{"compound": "Sc4CO3", "space_group": "Pm-3m", "method": "r2SCAN meta-GGA", "average volume of scandium atoms by Bader partitioning [Å^3]": 9.3, "average volume of carbon atoms by Bader partitioning [Å^3]": 16.5, "average volume of oxygen atoms by Bader partitioning [Å^3]": 12.4}
{"compound": "Ag3IrBr8", "space_group": "R-3m, No. 166", "method": "r2SCAN+rVV10", "average volume of silver atoms by Bader partitioning [Å^3]": 19.1, "average volume of iridium atoms by Bader partitioning [Å^3]": 15.8, "average volume of bromine atoms by Bader partitioning [Å^3]": 30.5}
{"compound": "La2Pd3Ga4Sn", "space_group": "P-4m2, No. 115", "method": "r2SCAN meta-GGA", "average volume of lanthanum atoms by Bader partitioning [Å^3]": 22.4, "average volume of palladium atoms by Bader partitioning [Å^3]": 22.4, "average volume of gallium atoms by Bader partitioning [Å^3]": 17.1, "average volume of tin atoms by Bader partitioning [Å^3]": 23.9}
{"compound": "Cs2LiMnCl6", "space_group": "C2/m, No. 12", "method": "r2SCAN+U+rVV10", "average volume of cesium atoms by Bader partitioning [Å^3]": 36.1, "average volume of lithium atoms by Bader partitioning [Å^3]": 3.4, "average volume of manganese atoms by Bader partitioning [Å^3]": 9.4, "average volume of chlorine atoms by Bader partitioning [Å^3]": 30.0}
{"compound": "Ni3RhPd", "space_group": "P-1, No. 2", "method": "r2SCAN meta-GGA", "average volume of nickel atoms by Bader partitioning [Å^3]": 10.8, "average volume of rhodium atoms by Bader partitioning [Å^3]": 14.4, "average volume of palladium atoms by Bader partitioning [Å^3]": 14.7}
{"compound": "SrMgSnBr6", "space_group": "P42nm, No. 102", "method": "r2SCAN+rVV10", "average volume of strontium atoms by Bader partitioning [Å^3]": 19.5, "average volume of magnesium atoms by Bader partitioning [Å^3]": 6.1, "average volume of tin atoms by Bader partitioning [Å^3]": 23.8, "average volume of bromine atoms by Bader partitioning [Å^3]": 41.4}
{"compound": "BaTa2Se6", "space_group": "P-31m, No. 162", "method": "r2SCAN+rVV10", "average volume of barium atoms by Bader partitioning [Å^3]": 29.3, "average volume of tantalum atoms by Bader partitioning [Å^3]": 13.4, "average volume of selenium atoms by Bader partitioning [Å^3]": 34.7}
{"compound": "K3In2Sb3", "space_group": "Cmcm, No. 63", "method": "r2SCAN+rVV10", "average volume of potassium atoms by Bader partitioning [Å^3]": 23.2, "average volume of indium atoms by Bader partitioning [Å^3]": 28.2, "average volume of antimony atoms by Bader partitioning [Å^3]": 48.5}
{"compound": "Ba5Dy8Zn4O21", "space_group": "I4/m, No. 87", "method": "r2SCAN meta-GGA", "average volume of barium atoms by Bader partitioning [Å^3]": 23.0, "average volume of dysprosium atoms by Bader partitioning [Å^3]": 13.0, "average volume of zinc atoms by Bader partitioning [Å^3]": 9.4, "average volume of oxygen atoms by Bader partitioning [Å^3]": 13.4}
{"compound": "C13H12N2O2", "space_group": "P21", "method": "r2SCAN+rVV10", "average volume of carbon atoms by Bader partitioning [Å^3]": 10.5, "average volume of hydrogen atoms by Bader partitioning [Å^3]": 6.2, "average volume of oxygen atoms by Bader partitioning [Å^3]": 15.3, "average volume of nitrogen atoms by Bader partitioning [Å^3]": 9.8}
{"compound": "Sc4PdGaAl2", "space_group": "R-3m", "method": "r2SCAN meta-GGA", "average volume of scandium atoms by Bader partitioning [Å^3]": 12.0, "average volume of palladium atoms by Bader partitioning [Å^3]": 27.1, "average volume of gallium atoms by Bader partitioning [Å^3]": 26.2, "average volume of aluminum atoms by Bader partitioning [Å^3]": 25.0}
{"compound": "ordered TiI1.5Cl0.5", "space_group": "Pmn21, No. 31", "method": "r2SCAN+U+rVV10", "average volume of titanium atoms by Bader partitioning [Å^3]": 13.4, "average volume of iodine atoms by Bader partitioning [Å^3]": 44.6, "average volume of chlorine atoms by Bader partitioning [Å^3]": 32.5}
{"compound": "SrHfSi2O7", "space_group": "P21/c, No. 14", "method": "r2SCAN meta-GGA", "average volume of strontium atoms by Bader partitioning [Å^3]": 17.6, "average volume of hafnium atoms by Bader partitioning [Å^3]": 9.9, "average volume of silicon atoms by Bader partitioning [Å^3]": 2.8, "average volume of oxygen atoms by Bader partitioning [Å^3]": 16.1}
{"compound": "Zr2NiN", "space_group": "Cmcm, No. 63", "method": "r2SCAN meta-GGA", "average volume of zirconium atoms by Bader partitioning [Å^3]": 14.0, "average volume of nickel atoms by Bader partitioning [Å^3]": 17.5, "average volume of nitrogen atoms by Bader partitioning [Å^3]": 12.4}
{"compound": "Co4Al13", "space_group": "C2/m", "method": "r2SCAN meta-GGA", "average volume of cobalt atoms by Bader partitioning [Å^3]": 27.8, "average volume of aluminum atoms by Bader partitioning [Å^3]": 9.7}
{"compound": "La3RuSn", "space_group": "P-1, No. 2", "method": "r2SCAN meta-GGA", "average volume of lanthanum atoms by Bader partitioning [Å^3]": 27.1, "average volume of ruthenium atoms by Bader partitioning [Å^3]": 25.6, "average volume of tin atoms by Bader partitioning [Å^3]": 41.0}
{"compound": "AgMg2AlSe4", "space_group": "I-42m, No. 121", "method": "r2SCAN+rVV10", "average volume of silver atoms by Bader partitioning [Å^3]": 24.0, "average volume of magnesium atoms by Bader partitioning [Å^3]": 6.8, "average volume of aluminum atoms by Bader partitioning [Å^3]": 6.2, "average volume of selenium atoms by Bader partitioning [Å^3]": 39.4}
{"compound": "Sr8PdPtAu2", "space_group": "P2/m", "method": "r2SCAN meta-GGA", "average volume of strontium atoms by Bader partitioning [Å^3]": 29.9, "average volume of palladium atoms by Bader partitioning [Å^3]": 58.1, "average volume of platinum atoms by Bader partitioning [Å^3]": 58.0, "average volume of gold atoms by Bader partitioning [Å^3]": 62.4}
{"compound": "NbRh6Pt2", "space_group": "C2/m, No. 12", "method": "r2SCAN meta-GGA", "average volume of niobium atoms by Bader partitioning [Å^3]": 11.6, "average volume of rhodium atoms by Bader partitioning [Å^3]": 14.2, "average volume of platinum atoms by Bader partitioning [Å^3]": 16.4}
{"compound": "NdAsO4", "space_group": "I41/a, No. 88", "method": "r2SCAN meta-GGA", "average volume of neodymium atoms by Bader partitioning [Å^3]": 15.8, "average volume of arsenic atoms by Bader partitioning [Å^3]": 7.0, "average volume of oxygen atoms by Bader partitioning [Å^3]": 13.4}
{"compound": "RbTlAu2Se2", "space_group": "Amm2, No. 38", "method": "r2SCAN+rVV10", "average volume of rubidium atoms by Bader partitioning [Å^3]": 26.4, "average volume of thallium atoms by Bader partitioning [Å^3]": 31.1, "average volume of gold atoms by Bader partitioning [Å^3]": 29.5, "average volume of selenium atoms by Bader partitioning [Å^3]": 31.0}
{"compound": "YPt3P", "space_group": "I4mm, No. 107", "method": "r2SCAN meta-GGA", "average volume of yttrium atoms by Bader partitioning [Å^3]": 14.2, "average volume of platinum atoms by Bader partitioning [Å^3]": 19.8, "average volume of phosphorus atoms by Bader partitioning [Å^3]": 12.9}
{"compound": "CaRh5P2", "space_group": "Immm, No. 71", "method": "r2SCAN meta-GGA", "average volume of calcium atoms by Bader partitioning [Å^3]": 12.8, "average volume of rhodium atoms by Bader partitioning [Å^3]": 16.6, "average volume of phosphorus atoms by Bader partitioning [Å^3]": 13.3}
{"compound": "Rh4Pd2In2C", "space_group": "P4/mmm, No. 123", "method": "r2SCAN meta-GGA", "average volume of rhodium atoms by Bader partitioning [Å^3]": 15.5, "average volume of palladium atoms by Bader partitioning [Å^3]": 16.6, "average volume of indium atoms by Bader partitioning [Å^3]": 14.7, "average volume of carbon atoms by Bader partitioning [Å^3]": 6.9}